DFT results

Calculations on the (100) surface of HfGeSe (space group P4/nmm) (14.7 Å film) with DFT-r2SCAN yield a γ_surf of 1.3 J/m^2.
With r2SCAN+D4, we obtain for a (11-20)-oriented surface of magnesium silver chloride MgAgCl3 (space group R-3) (6.5 Å film) a γ_surf of 0.3 J/m^2.
Calculations on a (010)-oriented surface of ordered Mg0.25Cd0.75S0.25Se0.75 (space group Cm) (4.2 Å film) with DFT-HSE06 yield a γ_surf of 0.3 J/m^2.
Calculations on a (001)-oriented surface of silver trifluoride (space group Pnma) (8.4 Å film) with PET-MAD-S 1.6 (machine-learned potential) yield a γ_surf of 0.4 J/m^2.
Calculations on a (11-20)-oriented surface of Sr-Ag-Sn compound Sr2Ag6Sn (space group P-3m1) (11.9 Å film) with DFT-PBEsol yield a γ_surf of 0.8 J/m^2.
Calculations on a (100)-oriented surface of Ag-Sn compound AgSn5 (space group Cmmm) (7.5 Å film) with DFT-r2SCAN yield a γ_surf of 0.3 J/m^2.
With PET-MAD-S 1.6 (machine-learned potential), we obtain for a (110)-oriented surface of Sr-Rh-Au compound Sr8RhAu2 (space group C2/m) (7.6 Å film) a γ_surf of 0.5 J/m^2.
With DFT-HSE06, we obtain for a (001)-oriented surface of Ir-Pt compound Ir2Pt (space group Cmcm) (9.6 Å film) (remark: doubtful: it includes the strain energy of another functional's geometry) a γ_surf of 2.9 J/m^2.
With SevenNet-l3i5 (machine-learned potential), we obtain for a (11-20)-oriented surface of gadolinium platinum phosphide GdPtP (space group P-6m2) (8.2 Å film) a γ_surf of 1.2 J/m^2.
With r2SCAN+D3(BJ)-ATM, we obtain for a (100)-oriented surface of scandium oxide Sc2O (space group I4_1/amd) (10.9 Å film) a γ_surf of 1.5 J/m^2.
Calculations on a (100)-oriented surface of magnesium vanadium oxide Mg2V3O8 (space group C2/m) (14.6 Å film) with PET-OMat-S (machine-learned potential) yield a γ_surf of 0.8 J/m^2.
Calculations on a (11-20)-oriented surface of Ru-Ir-Cu-Al compound Ru2Ir2CuAl3 (space group R-3m) (6.3 Å film) with PET-OMAD-S (machine-learned potential) yield a γ_surf of 2.3 J/m^2.
With PET-OMat-S (machine-learned potential), we obtain for a (10-10)-oriented surface of Ba-Pt compound BaPt3 (space group R-3m) (5.2 Å film) a γ_surf of 1.1 J/m^2.
With PET-OMat-S (machine-learned potential), we obtain for a (110)-oriented surface of Y-Ag-Cu-In compound YAgCuIn (space group F-43m) (7.1 Å film) a γ_surf of 1.0 J/m^2.
With MACE-MPA-0 (machine-learned potential), we obtain for a (001)-oriented surface of Ta-W-Ru compound Ta6W5Ru (space group Immm) (6.8 Å film) a γ_surf of 3.0 J/m^2.
Calculations on the (100) surface of WSi2C3 (space group I-4m2) (9.3 Å film) with DFT (LDA) (remark: doubtful: it includes the strain energy of another functional's geometry) yield a γ_surf of 2.0 J/m^2.